AgAu₆In (Amm2) / r2SCAN / principal EFG component Vzz at the Ag site 2.21 ×10²¹ V/m² / asymmetry parameter of the electric field gradient at Ag 0.94 / principal EFG component Vzz at the In site -1.17 ×10²¹ V/m² / asymmetry parameter of the electric field gradient at In 0.17 / absolute value of eQV_zz/h at the indium nucleus 21.9 MHz / maximum indium nuclear quadrupole resonance (NQR) frequency 3.63 MHz
C₁₀H₁₂N₂O₄S (P1̄) / r2SCAN+rVV10 / principal EFG component Vzz at the S site -20.9 ×10²¹ V/m² / asymmetry parameter of the electric field gradient at S 0.97 / absolute value of eQV_zz/h at the sulfur nucleus 35.1 MHz / maximum sulfur nuclear quadrupole resonance (NQR) frequency 20.1 MHz
TiPt6Zn5 (C2/m) / r2SCAN / principal EFG component Vzz at the Ti site -1.66 ×10²¹ V/m² / asymmetry parameter of the electric field gradient at Ti 0.48 / absolute value of eQV_zz/h at the titanium nucleus 9.90 MHz / maximum titanium nuclear quadrupole resonance (NQR) frequency 2.07 MHz
HfPdCu₂ (Pmmn) / r2SCAN / principal EFG component Vzz at the Hf site -8.32 ×10²¹ V/m² / asymmetry parameter of the electric field gradient at Hf 0.41 / absolute value of eQV_zz/h at the hafnium nucleus 678 MHz / maximum hafnium nuclear quadrupole resonance (NQR) frequency 143 MHz / principal EFG component Vzz at the Pd site 11.0 ×10²¹ V/m² / asymmetry parameter of the electric field gradient at Pd 0.69
Ag₂HgGeO₄ (Fmm2) / r2SCAN / principal EFG component Vzz at the Ag site 6.96 ×10²¹ V/m² / asymmetry parameter of the electric field gradient at Ag 0.93 / principal EFG component Vzz at the Ge site 3.71 ×10²¹ V/m² / asymmetry parameter of the electric field gradient at Ge 0.97 / absolute value of eQV_zz/h at the germanium nucleus 17.6 MHz / maximum germanium nuclear quadrupole resonance (NQR) frequency 2.69 MHz
LaRh₂As₂ (I4/mmm) / r2SCAN / principal EFG component Vzz at the La site -1.43 ×10²¹ V/m² / asymmetry parameter of the electric field gradient at La 0.00 / absolute value of eQV_zz/h at the lanthanum nucleus 7.12 MHz / maximum lanthanum nuclear quadrupole resonance (NQR) frequency 1.53 MHz / principal EFG component Vzz at the As site 3.18 ×10²¹ V/m² / asymmetry parameter of the electric field gradient at As 0.00
La₈Al₂Sn (Immm) / r2SCAN / principal EFG component Vzz at the Al site 1.33 ×10²¹ V/m² / asymmetry parameter of the electric field gradient at Al 0.37 / absolute value of eQV_zz/h at the aluminum nucleus 4.70 MHz / maximum aluminum nuclear quadrupole resonance (NQR) frequency 1.37 MHz / principal EFG component Vzz at the Sn site -8.14 ×10²¹ V/m² / asymmetry parameter of the electric field gradient at Sn 0.19
Li2U3O7(PO4)2 (I41/amd) / r2SCAN / principal EFG component Vzz at the Li site -0.151 ×10²¹ V/m² / asymmetry parameter of the electric field gradient at Li 0.37 / absolute value of eQV_zz/h at the lithium nucleus 0.146 MHz / maximum lithium nuclear quadrupole resonance (NQR) frequency 0.074 MHz / principal EFG component Vzz at the P site 1.17 ×10²¹ V/m² / asymmetry parameter of the electric field gradient at P 0.08
Tl₂ZrSeS₂ (P2₁/m) / r2SCAN+rVV10 / principal EFG component Vzz at the Zr site 1.40 ×10²¹ V/m² / asymmetry parameter of the electric field gradient at Zr 0.16 / absolute value of eQV_zz/h at the zirconium nucleus 5.96 MHz / maximum zirconium nuclear quadrupole resonance (NQR) frequency 1.78 MHz / principal EFG component Vzz at the Se site 9.42 ×10²¹ V/m² / asymmetry parameter of the electric field gradient at Se 0.31
LaRhBi₂ (C2/c) / r2SCAN+rVV10 / principal EFG component Vzz at the Bi site 49.1 ×10²¹ V/m² / asymmetry parameter of the electric field gradient at Bi 0.86 / absolute value of eQV_zz/h at the bismuth nucleus 501 MHz / maximum bismuth nuclear quadrupole resonance (NQR) frequency 78.3 MHz
Y₈CP₃S₄ (R3̄m) / r2SCAN / principal EFG component Vzz at the C site 0.25 ×10²¹ V/m² / asymmetry parameter of the electric field gradient at C 0.00 / principal EFG component Vzz at the P site 0.51 ×10²¹ V/m² / asymmetry parameter of the electric field gradient at P 0.44
ScPdPtAu (I4̄m2) / r2SCAN / principal EFG component Vzz at the Sc site -1.64 ×10²¹ V/m² / asymmetry parameter of the electric field gradient at Sc 0.00 / absolute value of eQV_zz/h at the scandium nucleus 8.75 MHz / maximum scandium nuclear quadrupole resonance (NQR) frequency 1.87 MHz / principal EFG component Vzz at the Pd site 8.74 ×10²¹ V/m² / asymmetry parameter of the electric field gradient at Pd 0.00
ZnSO4 (Pnma) / r2SCAN / principal EFG component Vzz at the Zn site 6.76 ×10²¹ V/m² / asymmetry parameter of the electric field gradient at Zn 0.89 / absolute value of eQV_zz/h at the zinc nucleus 19.9 MHz / maximum zinc nuclear quadrupole resonance (NQR) frequency 5.37 MHz / principal EFG component Vzz at the S site -0.97 ×10²¹ V/m² / asymmetry parameter of the electric field gradient at S 0.96
VAuGa (P4/nmm) / r2SCAN / principal EFG component Vzz at the V site 1.94 ×10²¹ V/m² / asymmetry parameter of the electric field gradient at V 0.00 / absolute value of eQV_zz/h at the vanadium nucleus 2.44 MHz / maximum vanadium nuclear quadrupole resonance (NQR) frequency 0.523 MHz / principal EFG component Vzz at the Ga site -2.78 ×10²¹ V/m² / asymmetry parameter of the electric field gradient at Ga 0.00
C₁₃H₁₈BrClO₃ (P2₁) / r2SCAN+rVV10 / principal EFG component Vzz at the Br site 69.7 ×10²¹ V/m² / asymmetry parameter of the electric field gradient at Br 0.02 / absolute value of eQV_zz/h at the bromine nucleus 520 MHz / maximum bromine nuclear quadrupole resonance (NQR) frequency 260 MHz / principal EFG component Vzz at the Cl site 32.9 ×10²¹ V/m² / asymmetry parameter of the electric field gradient at Cl 0.01
La₂Ni₂Ge (C2/c) / r2SCAN / principal EFG component Vzz at the La site 10.3 ×10²¹ V/m² / asymmetry parameter of the electric field gradient at La 0.70 / absolute value of eQV_zz/h at the lanthanum nucleus 51.5 MHz / maximum lanthanum nuclear quadrupole resonance (NQR) frequency 10.5 MHz / principal EFG component Vzz at the Ni site 9.19 ×10²¹ V/m² / asymmetry parameter of the electric field gradient at Ni 0.32
C₆H₈MnO₄S₂ (P2₁2₁2) / r2SCAN+rVV10 / principal EFG component Vzz at the Mn site -3.11 ×10²¹ V/m² / asymmetry parameter of the electric field gradient at Mn 0.34 / absolute value of eQV_zz/h at the manganese nucleus 24.8 MHz / maximum manganese nuclear quadrupole resonance (NQR) frequency 7.29 MHz / principal EFG component Vzz at the S site -22.9 ×10²¹ V/m² / asymmetry parameter of the electric field gradient at S 0.73
BaCu₆Te₆S (P2) / r2SCAN / principal EFG component Vzz at the Ba site 1.05 ×10²¹ V/m² / asymmetry parameter of the electric field gradient at Ba 0.61 / absolute value of eQV_zz/h at the barium nucleus 5.99 MHz / maximum barium nuclear quadrupole resonance (NQR) frequency 3.18 MHz / principal EFG component Vzz at the S site -4.19 ×10²¹ V/m² / asymmetry parameter of the electric field gradient at S 0.97
Ba₃Cu₂Al₉ (Immm) / r2SCAN / principal EFG component Vzz at the Cu site 0.32 ×10²¹ V/m² / asymmetry parameter of the electric field gradient at Cu 0.71 / absolute value of eQV_zz/h at the copper nucleus 1.73 MHz / maximum copper nuclear quadrupole resonance (NQR) frequency 0.933 MHz
Yb₂O₂(CN₂) (P3̄m1) / r2SCAN / principal EFG component Vzz at the C site -4.18 ×10²¹ V/m² / asymmetry parameter of the electric field gradient at C 0.00 / principal EFG component Vzz at the O site -0.78 ×10²¹ V/m² / asymmetry parameter of the electric field gradient at O 0.00 / absolute value of eQV_zz/h at the oxygen nucleus 0.482 MHz / maximum oxygen nuclear quadrupole resonance (NQR) frequency 0.145 MHz
CsTl₂(CO₃)₂ (P1̄) / r2SCAN / principal EFG component Vzz at the Cs site -7.66 ×10²¹ V/m² / asymmetry parameter of the electric field gradient at Cs 0.77 / absolute value of eQV_zz/h at the cesium nucleus 0.636 MHz / maximum cesium nuclear quadrupole resonance (NQR) frequency 0.128 MHz / principal EFG component Vzz at the Tl site 16.7 ×10²¹ V/m² / asymmetry parameter of the electric field gradient at Tl 0.89
Tl₂UPu₂Se₆ (C2/m) / r2SCAN+rVV10 / principal EFG component Vzz at the Tl site -5.09 ×10²¹ V/m² / asymmetry parameter of the electric field gradient at Tl 0.09
Ba₂CoMnAl₂F₁₄ (C2/c) / r2SCAN+U / principal EFG component Vzz at the Ba site 3.83 ×10²¹ V/m² / asymmetry parameter of the electric field gradient at Ba 0.26 / absolute value of eQV_zz/h at the barium nucleus 21.9 MHz / maximum barium nuclear quadrupole resonance (NQR) frequency 11.1 MHz / principal EFG component Vzz at the Co site 8.98 ×10²¹ V/m² / asymmetry parameter of the electric field gradient at Co 0.31
MgMnO(PO4) (Cc) / r2SCAN+U / principal EFG component Vzz at the Mg site -2.68 ×10²¹ V/m² / asymmetry parameter of the electric field gradient at Mg 0.18 / absolute value of eQV_zz/h at the magnesium nucleus 12.9 MHz / maximum magnesium nuclear quadrupole resonance (NQR) frequency 3.84 MHz / principal EFG component Vzz at the Mn site -2.72 ×10²¹ V/m² / asymmetry parameter of the electric field gradient at Mn 0.61